RPBE run on surface Si vacancy on Si/Ti-terminated TiSi(101) (FeB structure), most stable termination, unreconstructed (remark: the same calculation in r2SCAN missed its lab check on pure metals' adatoms) finished: migration energy along [010] = 1.37 eV, E_f + E_m, diffusion ∥ [010], stoichiometric, 300 °C = 1.78 eV, hopping barrier across [010] = 1.49 eV, E_a of diffusion ⊥ [010], formation energy included, stoichiometric crystal at 300 °C = 1.91 eV
r²SCAN run on nickel monoaluminide (NiAl) (space group Pm3̄m, No. 221), vacancy-mediated migration of palladium, replacing aluminum, with an aluminum-site vacancy as its partner (remark: not checked against measurements; an upper bound; activation energies built on it missed their lab check) finished: E_m (3D) = 2.36 eV, peak energy of the highest impurity–vacancy exchange step, measured from the most strongly bound impurity–vacancy pair = 1.06 eV
r²SCAN run on single aluminum adatom on the aluminum/zirconium-terminated (001) face of CrB-structured ZrAl, non-reconstructed surface (remark: this method missed its lab check on pure metals' adatoms; may include the magnetism of the slab's underside; no saddle was resolved above the path's highest minimum; the saddle point is unconfirmed; uses lower magnetic states in which it wasn't relaxed; this ideal face wouldn't be stable in equilibrium) finished: migration energy along [100] = 0.61 eV, hopping barrier across [100] = 1.93 eV
r²SCAN run on diffusion of the Co self-interstitial along the coincidence interface of Si-terminated CoSi2(111) with Si-terminated 3C-SiC(111), coincidence-site match of 9:13 surface cells, θ = 13.9°, SiC strain 1.5%, 1.5% (remark: this method missed its lab check; an idealized interface; not relaxed in its magnetic state) finished: migration energy along [1̄01] = 2.53 eV, migration energy along [12̄1] = 2.53 eV, minimum migration barrier over directions, relative to the bulk value = -0.17 eV, migration barrier in the easiest direction minus the bulk's, plus the segregation energy = 0.03 eV